crystal, symmetry, functional, bulk modulus [GPa]
TiPt2S3Se3, Cm, rVV10, 44
BeCuAgSiS4, "I-4, tetragonal", BEEF-vdW, 72
ordered AlP0.75As0.25, "I-42m, tetragonal", PBEsol, 83
La2CdCuSi2, P-6m2, HSE06, 74
V3InC2, "P63/mmc, hexagonal", HSE06, 209
CsCuClBr, "Cmcm, orthorhombic", MACE-MPA-0 (machine-learned potential), 18
Ta2HfW3, "Cmmm, orthorhombic", MACE-MPA-0 (machine-learned potential), 259
Sc2Te3, "Immm, orthorhombic", PET-OMAD-S (machine-learned potential), 34
HfZr2Ni, P4/mmm, PBEsol, 124
ordered Cd0.5Hg0.5S0.25Se0.75, "P3m1, trigonal", LDA, 59
BaAcGaO4, "I4mm, tetragonal", MACE-MPA-0 (machine-learned potential), 119
ordered AlAs0.625Sb0.375, "R3m, rhombohedral", PBEsol, 63
MgGePN, "I212121, orthorhombic", LDA, 95
Ga6NP5, Pmm2, PBEsol, 93
CsVSe2, "C2/c, monoclinic", PBEsol, 18
ScAsSe, I4/mmm, PET-OMat-S (machine-learned potential), 78